Formula & Space group & System & Method & Remark & Result \\
\hline
AuMg4Ba & Pmma & - & r²SCAN & - & ΔEf -0.32 eV/atom \\
Mg2La3Sb3O14 & R-3m & - & r²SCAN & - & Pugh's ductility index (B/G) 1.79; longitudinal wave velocity 6.78 km/s; transverse elastic wave velocity vt 3.84 km/s; Debye sound velocity vD 4.27 km/s; Debye temp. 539 K; κph,min 1.4 W m⁻¹ K⁻¹ \\
Ru3MnCu3CaO12 & R-3 & - & r2SCAN+U & - & resistivity × MFP, worst axis 46.5 ×10⁻¹⁶ Ω m²; degree of transport spin polarisation 100 % \\
Mn5UP3 & Pnma & - & r²SCAN & - & first-neighbor distance r(Mn–P) 2.32 Å; first-neighbor distance r(U–P) 2.84 Å \\
ZnCo3Zr3 & Cmcm & - & r²SCAN & - & ε1 at 633 nm -0.50; imaginary part of the dielectric constant at a wavelength of 633 nm 27 \\
AlCuRh2 & Fm-3m & - & r²SCAN & - & stiffness matrix element C11 289 GPa; stiffness matrix element C12 177 GPa; stiffness matrix element C44 128 GPa \\
Y6Si2TeSe3 & C2/m & - & r2SCAN+rVV10 & - & cell volume per atom 25.2 Å³ per atom \\
Sc6CoTe5 & C2/m & - & HSE06 & - & theoretical electronic band gap 0.29 eV \\
Cr2CuSrO8 & P-1 & - & r²SCAN & - & electron density-of-states effective mass 11 m₀; conduction-band effective DOS at 300 K 9.2e+20 cm⁻³; energy of the next same-spin conduction band above the lowest conduction band 0.95 eV; exchange splitting between the conduction band minima of the two spin channels 0.97 eV; hole effective mass mh* 4.8 m₀; hole density-of-states effective mass 4.3 m₀ \\
ZnMg3Ba & P21/m & - & r²SCAN & - & mean net atomic charge of Ba from Bader analysis 1.04 e; mean net atomic charge of Mg from Bader analysis 0.44 e; mean net atomic charge of Zn from Bader analysis -2.37 e \\
BaCaSc2F10 & I4/mmm & - & r²SCAN & - & shear modulus 43.0 GPa; Young's modulus 114 GPa; Poisson's coefficient ν 0.32; density 4.38 g/cm³; B 107 GPa; elastic anisotropy (universal index) 0.14 \\
CuBi4Te7 & P-3m1 & - & r2SCAN+rVV10 & - & centroid of the occupied Te 5s PDOS (EF = 0) -10.87 eV; 5p-projected electron count per Te site in the occupied bands 4.3; centroid of the occupied Te 5p PDOS (EF = 0) -2.45 eV \\
GaInCa2Se5 & Cmc21 & - & r2SCAN+rVV10 & - & E_above_hull 37 meV per atom; crystal binding energy relative to isolated atoms 4.01 eV/atom; density 4.99 g/cm³ \\
SnGaLa4O & Cmcm & - & r²SCAN & - & ε1 at 633 nm 0.55; imaginary part of the dielectric constant at a wavelength of 633 nm 16 \\
Mo5CoRh6 & Immm & - & r²SCAN & - & g(EF) 0.64 per eV per atom \\
U2YCs3Se6 & C2/m & - & r2SCAN+rVV10 & - & cell volume per atom 33.3 Å³ per atom \\
Zn2FeWO6 & P21/c & - & r2SCAN+U & - & 2p-projected electron count per O site in the occupied bands 5.1; mean energy of the filled oxygen 2p states measured from the valence band edge -4.04 eV \\
OsKP & P4/nmm & - & r2SCAN+rVV10 & - & net magnetic moment μ 0.04 μB per atom \\
Cu2Nd4O7 & C2/m & - & HSE06 & 4f levels left out & theoretical smallest direct gap 3.55 eV \\
Sn8Au5Pd & I-4 & 119Sn Mössbauer resonance & r²SCAN & - & average isomer shift relative to CaSnO3 or SnO2 2.69 mm/s \\
N2H8MgF4 & P21/c & - & r2SCAN+rVV10 & - & b-axis electron effective mass 0.54 m₀; electron m* at 15° relative to the c axis 0.55 m₀; CB effective mass me* at 15° from the a* direction 0.59 m₀ \\
MnAlTeO6 & C2/c & - & r2SCAN+U & - & absolute local spin moment on Mn including SOC 3.46 Bohr magnetons; net spin magnetic moment including spin–orbit interaction 4.00 μB per formula unit \\
Sm2UO6 & Immm & - & r²SCAN & - & mh* along a 1.1 m₀; effective mass of holes in the b direction 1.9 m₀; m*h,∥c 2.4 m₀ \\
Sr2PmPaS6 & P21/c & - & r2SCAN+rVV10 & - & electron effective mass along [100] 35 m₀ \\
InCu2LaSi & P4/nmm & - & r²SCAN & - & mean net atomic charge of La from Bader analysis 1.53 e; mean net atomic charge of Cu from Bader analysis -0.45 e; mean net atomic charge of In from Bader analysis -0.11 e; mean net atomic charge of Si from Bader analysis -0.51 e \\
MnGaAlSe4 & I-4 & - & r2SCAN+rVV10 shifted to the HSE06 gap & - & refractive index for 589 nm light polarised normal to the c axis 2.56; c-axis refractive index at 589 nm 2.55 \\
InAuAgHf & F-43m & - & r²SCAN & - & stiffness matrix element C11 142 GPa; stiffness matrix element C12 129 GPa; stiffness matrix element C44 64.4 GPa \\
LaCa2GeS4Cl3 & Cmc21 & - & r2SCAN shifted to the HSE06 gap & - & E_onset (direct absorption, α = 1/μm) 3.84 eV; theoretical onset energy in excess of the band gap Eg 0.26 eV; E_onset (direct absorption, α = 10/μm) 4.12 eV; direct absorption coefficient at 589 nm 0.00 per μm; ideal solar cell efficiency for a 0.5 μm thick absorber with direct absorption only 0.2 % \\
AlZnZr & P-6m2 & - & r²SCAN & - & magnitude of the Zn quadrupole coupling constant 10.3 MHz; highest Zn NQR frequency 3.10 MHz; Vzz(Al) 1.93 ×10²¹ V/m²; asymmetry parameter η of the Al EFG tensor 0.00; magnitude of the Al quadrupole coupling constant 6.85 MHz; highest Al NQR frequency 2.06 MHz \\
Fe4P3O12 & Cc & - & r2SCAN+U & - & 3d-projected electron count per Fe site in the occupied bands 6.0; mean energy of the filled iron 3d states measured from the valence band edge -4.68 eV; 3p-projected electron count per P site in the occupied bands 1.0; mean energy of the filled phosphorus 3p states measured from the valence band edge -7.15 eV; 2p-projected electron count per O site in the occupied bands 5.1; mean energy of the filled oxygen 2p states measured from the valence band edge -4.96 eV \\
C12H16O4 & P-1 & - & r2SCAN+rVV10 shifted to the HSE06 gap & - & index of refraction at 589 nm for light polarized almost perpendicular to the ac-plane 1.55; n(589 nm) at 41° from c 1.66; refractive index at 589 nm in a direction 27° from the a axis 1.86 \\
Pt2AuBi8 & C2/m & - & r2SCAN+rVV10 & - & imaginary dielectric function ε2 (interband only) at 0.5 eV 142; imaginary dielectric function ε2 (interband only) at 0.75 eV 89; imaginary dielectric function ε2 (interband only) at 1 eV 63; imaginary dielectric function ε2 (interband only) at 1.25 eV 48; imaginary dielectric function ε2 (interband only) at 1.5 eV 39; imaginary dielectric function ε2 (interband only) at 2 eV 24 \\